Formula	Space group	System	Method	Remark	Result	lab value
Cu6Pt	R-3m	(10-11) surface, 10.4-Å-thick slab	optB88-vdW	-	density of states within about 0.2 eV of the Fermi level 0.336 states/eV per atom	-
Au2Nb	P6/mmm	-	HSE06	-	density of states within about 0.4 eV of the Fermi level 0.262 states/eV per atom	-
LaCsTe2	R-3m	(11-20) surface, 11.7-Å-thick slab	GAM	-	electron affinity 2.93 eV	-
tin monosulfide	P4/nmm	-	HSE06	doubtful: it includes the strain energy of another functional's geometry	formation energy -0.35 eV per atom	SnS (Pnma): formation enthalpy = -25 kcal/mol (298 K)
Pt4MoV	Pmmm	-	LDA	-	density of states within about 0.4 eV of the Fermi level 0.676 states/eV per atom	-
NiMg5	P4/mmm	(110) surface, 8.8-Å-thick slab	r²SCAN+rVV10	-	surface energy 1.04 J/m²	-
Sc8P3S4O	R-3m	point defect I_{S} (site 1 of 2), substitution level 1/8	LDA	-	density of states within about 0.4 eV of the Fermi level 0.446 states/eV per atom	-
ZnCaRb2F6	Fm-3m	point defect Br_{F}, substitution level 1/24	SevenNet-0 (machine-learned potential)	-	substitution energy 3.19 eV	-
W2S5O	I4/mmm	-	PBEsol	-	shear modulus (Hill average) 44.16 GPa; Young's modulus (Hill average) 117.7 GPa; Poisson's ratio (Hill average) 0.333; longitudinal speed of sound in a polycrystal 5.948 km/s; transverse speed of sound in a polycrystal 2.977 km/s; elastic Debye temperature 351.4 K	-
Bi2Mg2Ba	I4/mmm	-	PET-OMAD-S (machine-learned potential)	-	bulk modulus 32 GPa	-
NiC4N2H8O4	C2/m	sheet, number of layers: 2	HSE06	-	ionization energy 6.47 eV	-
AlHf2	I4/mcm	point defect Si_{Al}, 12.5% Si-doped	r2SCAN	-	density of states within about 0.4 eV of the Fermi level 0.923 states/eV per atom	-
Al4Ag5Ni3Ti4	P-43m	-	r²SCAN+rVV10	-	volume 14.8 Å³ per atom	-
GaIr4Y4	C2/m	point defect Ga_{Ir}× (9-fold site), 27-atom simulation cell, with respect to the elemental phases	BEEF-vdW	doubtful: it includes the strain energy of another functional's geometry	formation energy 0.37 eV	-
Fe3Ir8	C2/m	-	PET-OMat-S (machine-learned potential)	-	shear modulus (Hill average) 192.5 GPa; Young's modulus (Hill average) 459.0 GPa; Poisson's ratio (Hill average) 0.192; longitudinal speed of sound in a polycrystal 5.140 km/s; transverse speed of sound in a polycrystal 3.173 km/s; elastic Debye temperature 438.0 K	-
Co2MgLi9O3	P-3m1	-	r2SCAN	-	largest spin moment on one atom 1.964 μB	-
PdCo2Fe3	P4/mmm	(110) surface, 7.7-Å-thick slab	PBEsol	-	work function 4.82 eV	-
Lu4Te3S3O	C2	-	HSE06	-	onset of strong absorption (10 per μm) 2.236 eV; reflectance at 589 nm 30.11 %; refractive index at 589 nm 3.381; extinction coefficient at 589 nm 0.395; refractive index at 193 nm 2.269; extinction coefficient at 193 nm 1.760	-
VTiO4	Imm2	(010) surface, 3.8-Å-thick slab	SOGGA	doubtful	magnetic moment 0.12 μB per atom	-
Al2Ge2O7	P21/m	point defect V_{Ge}× (site 1 of 2), 44-atom supercell	DD-r²SCANH	-	theoretical gap between filled and empty levels 5.056 eV; net spin moment of the cell 0.000 μB; largest spin moment on one atom 0.817 μB	-
La2Ir2Ni	C2/m	Pt substituting for Ir, 1 in 12	BEEF-vdW	-	density of states within about 0.4 eV of the Fermi level 0.674 states/eV per atom	-
NbAsSe5	P21/m	-	r²SCAN+D3(BJ)	-	lattice constant a 9.273 Å; lattice constant b 3.584 Å; lattice constant c 10.54 Å; density 5.862 g/cm³; mean distance to the nearest neighbour 2.508 Å; β of the conventional cell 114.5 °	-
GaInTe3	C2	(100) surface, 12.8-Å-thick slab	WC	doubtful: the gap is so narrow that the bands may be crossed or inverted	theoretical band gap 0.02 eV	-
PdFr2Br6	Fm-3m	-	HSE06	-	lattice constant a 11.09 Å; density 5.020 g/cm³; mean distance to the nearest neighbour 2.800 Å; shortest distance between two atoms 2.476 Å	-